Computed values

Calculations on chlorine replacing carbon paired with vanadium replacing silicon in 4H-silicon carbide (on the quasi-cubic site of C and the quasi-cubic site of Si, net spin 1 μB at charge +3 and 2 μB at charge +2) with HSE06 + one-dimensional multiphonon theory (remark: from an extrapolated curve; other routes probably dominate; the repulsion is overstated; such values missed their lab check badly, and real capture can be far faster) yield a direct MPE hole capture cross section at 300 K (initial charge +2) of 4.7e-22 cm², a direct MPE hole capture cross section at 150 K (initial charge +2) of 1.8e-23 cm², a direct MPE hole capture cross section at 450 K (initial charge +2) of 2.1e-21 cm², a Cp (300 K, direct multiphonon capture, defect charge q = +2 before capture) of 4.3e-15 cm³/s and an apparent activation energy Eσ for hole capture at charge +2, from the cross-section near 300 K of 0.10 eV.